C<sub>16</sub>H<sub>24</sub>CaN<sub>6</sub>O<sub>10</sub>S<sub>4</sub> [P-1] by r2SCAN+rVV10 -> cell volume per atom 10.1 A^3/atom
monoclinic Lu<sub>2</sub>O<sub>3</sub> by r²SCAN -> hole effective mass along the c axis 2.0 m_0, hole effective mass along b 3.2 m_0, m<sub>h</sub>* (⊥ bc plane) 4.5 m_0
lanthanum copper silicide (LaCu<sub>2</sub>Si) [P6<sub>3</sub>/mmc] by r²SCAN -> avg. Bader charge (La) 1.42 e, avg. Bader charge (Cu) -0.47 e, avg. Bader charge (Si) -0.48 e
rubidium nickel uranium telluride (RbNiUTe<sub>3</sub>) [P2<sub>1</sub>/m] by HSE06 -> calculated direct gap E<sub>g</sub>^dir 0.85 eV
intermetallic WFeRhPt [I-4m2] by r²SCAN -> calculated E<sub>gap</sub> 0.00 eV
intermetallic Ag<sub>2</sub>Zn<sub>4</sub>Ga<sub>5</sub> [C2/m] by r²SCAN -> nearest-neighbour Zn–Zn distance 2.52 angstrom, nearest-neighbour Ga–Ga distance 2.63 angstrom, d<sub>NN</sub>(Zn–Ga) 2.65 angstrom, d<sub>NN</sub>(Ag–Zn) 2.66 angstrom
barium strontium magnesium fluoride (BaSrMg<sub>2</sub>F<sub>8</sub>) [I-4] by r²SCAN -> stiffness matrix element C<sub>16</sub> 17.2 GPa
Ba<sub>6</sub>AsPo<sub>2</sub>I<sub>3</sub> [C2/m] by r2SCAN+rVV10 -> d<sub>NN</sub>(Ba–As) 3.24 angstrom, d<sub>NN</sub>(Ba–Po) 3.48 angstrom, d<sub>NN</sub>(Ba–I) 3.54 angstrom
intermetallic MnPdAl<sub>2</sub> [P4/mmm] by r²SCAN -> relative change in magnetic moment per unit volumetric strain, (dM/M)/(dV/V) 0.84, bulk modulus 130 GPa
intermetallic Sr<sub>2</sub>RhIrSn<sub>4</sub> [Amm2] by r²SCAN -> mean Sr Bader volume 19.5 Å^3, mean Rh Bader volume 23.4 Å^3, mean Ir Bader volume 26.5 Å^3, mean Sn Bader volume 26.6 Å^3
strontium chromium thorium nitride (SrCrThN<sub>4</sub>) [P2<sub>1</sub>/m] by r²SCAN -> splitting of the top two valence bands 0.00 eV
BaSrNi3 [P3m1] by r2SCAN+rVV10 -> net magnetization 0.10 μB/atom
chromium tin sulfide (Cr<sub>3</sub>SnS<sub>8</sub>) [R-3m] by r²SCAN -> 3d-projected local density of states at the Fermi level per eV per chromium atom 0.70, 5s-projected local density of states at the Fermi level per eV per tin atom 0.006, 5p-projected local density of states at the Fermi level per eV per tin atom 0.044, 3p-projected local density of states at the Fermi level per eV per sulfur atom 0.54
calcium palladium silicide (CaPdSi) [P2<sub>1</sub>3] by r²SCAN -> cell volume per atom 21.4 A^3/atom
YNiSiN [P4/nmm] by r²SCAN -> interband contribution to ε<sub>2</sub> at 0.5 eV 32, interband contribution to ε<sub>2</sub> at 0.75 eV 22, interband contribution to ε<sub>2</sub> at 1 eV 9.9, interband contribution to ε<sub>2</sub> at 1.25 eV 12, interband contribution to ε<sub>2</sub> at 1.5 eV 6.6, interband contribution to ε<sub>2</sub> at 2 eV 4.6
intermetallic Sc<sub>2</sub>Pd<sub>9</sub>Zn [P4/mmm] by r²SCAN -> real part ε<sub>1</sub> of the complex permittivity for 633 nm light 15, imaginary relative permittivity (2nk) at 633 nm 20
intermetallic LaYGa<sub>4</sub> [I-4m2] by r²SCAN -> Ga 4s orbital occupancy per atom 1.0, centroid of the occupied Ga 4s PDOS (E<sub>F</sub> = 0) -6.84 eV, Ga 4p orbital occupancy per atom 2.3, centroid of the occupied Ga 4p PDOS (E<sub>F</sub> = 0) -2.57 eV
lithium barium chromium fluoride (LiBaCrF<sub>6</sub>) [P2<sub>1</sub>/c] by r2SCAN+U -> magnetization 0.29 T
C<sub>16</sub>H<sub>12</sub>FNO<sub>5</sub>S [P-1] by r2SCAN with spin–orbit coupling -> spin-orbit-induced spin splitting in the valence band 0.00 meV, linear-in-k valence-band spin-splitting parameter 0.00 eV Å, spin splitting of the conduction band 0.00 meV, spin-splitting strength α in the conduction band 0.00 eV Å
hafnium gold carbide (Hf<sub>4</sub>AuC<sub>3</sub>) [P6<sub>3</sub>/mmc] by r²SCAN -> d<sub>NN</sub>(Hf–C) 2.25 angstrom, d<sub>NN</sub>(Hf–Au) 2.93 angstrom
silver molybdenum oxide (Ag<sub>2</sub>Mo<sub>2</sub>O<sub>7</sub>) [C2/m] by r2SCAN shifted to the HSE06 gap -> RI at 589 nm (vibration direction 14° from a) 2.11, refractive index n<sub>b</sub> at 589 nm 2.31, refractive index (589 nm, 25° from c) 2.39
intermetallic Fe<sub>2</sub>IrPt [I4/mmm], 193Ir nuclear gamma resonance (NGR) spectrum by r²SCAN -> Ir isomer shift relative to Ir metal 0.30 mm/s
intermetallic SrPdGa<sub>2</sub> [R-3m] by r²SCAN -> CIE 1976 lightness 75, a* 1, CIELAB yellow-blue coordinate b* 17, C* 17
lanthanum osmium platinum bromide (La<sub>4</sub>OsPtBr<sub>2</sub>) [P2/m] by r2SCAN+rVV10 -> bare conduction-electron plasma energy E<sub>p</sub> 1.96 eV, minimum principal-axis bare plasma energy ħω_p,min 0.80 eV, lowest bulk plasmon energy 10.68 eV, α<sub>s</sub> (opaque sample) 59 %, fraction of daylight transmitted by a 10-nm-thick film 49 %, hyperbolic bandwidth 0.02 eV
Ba<sub>2</sub>As<sub>2</sub>Te<sub>5</sub> [P2<sub>1</sub>] by r2SCAN+rVV10 -> splitting of the top two valence bands 0.00 eV
scandium platinum antimonide (ScPt<sub>5</sub>Sb) [P4/mmm] by r²SCAN -> V<sub>zz</sub>(Sc) -0.53 ×10²¹ V/m², asymmetry parameter of the electric field gradient at Sc 0.00, modulus of the scandium nuclear quadrupole coupling e²Qq/h 2.81 MHz, highest pure quadrupole resonance frequency of scandium 0.601 MHz, V<sub>zz</sub>(Sb) -0.77 ×10²¹ V/m², asymmetry parameter of the electric field gradient at Sb 0.00
La3PtIn11 [P4/mmm] by r²SCAN -> total DOS at the Fermi energy calculated with SOC 0.42 per eV per atom
Ba2MnSi2O7 [P-421m] by r2SCAN+U -> electron effective mass for density of states calculations 0.50 m_0, effective density of states in the conduction band at 300 K 9e+18 cm⁻³, separation between the lowest conduction band and the next one of the same spin 1.13 eV, m<sub>dh</sub>* 23 m_0, N<sub>V</sub> (300 K) 2.7e+21 cm⁻³, energy separation to the next valence band of the same spin 0.65 eV
Zr2Te3 [C2/m] by r2SCAN+rVV10 -> Drude plasma energy ħΩ_p 3.30 eV, √⟨v_F²⟩ 4.66 ×10⁵ m/s, interconnect figure of merit ρλ 22.0 ×10⁻¹⁶ Ω m², minimum plasma frequency 2.62 eV, ħω_p (max) 3.69 eV, figure of merit ρλ along the optimal transport axis 18.3 ×10⁻¹⁶ Ω m²
Cd2GeTe4 [I-4] by r2SCAN+rVV10 -> in-plane (ab) electron effective mass 0.17 m_0, electron effective mass along [001] 0.20 m_0
La3Ag2Ga [P4/mmm] by r²SCAN -> Drude plasma energy ħΩ_p 3.57 eV, √⟨v_F²⟩ 4.07 ×10⁵ m/s, interconnect figure of merit ρλ 17.4 ×10⁻¹⁶ Ω m², minimum plasma frequency 3.22 eV, ħω_p (max) 3.74 eV, figure of merit ρλ along the optimal transport axis 17.0 ×10⁻¹⁶ Ω m²
Sr2YbCu2O4Cl2 [I4/mmm] by r2SCAN+U -> avg. Bader charge (Sr) 1.60 e, avg. Bader charge (Yb) 1.98 e, avg. Bader charge (Cu) 0.87 e, avg. Bader charge (O) -1.32 e, avg. Bader charge (Cl) -0.82 e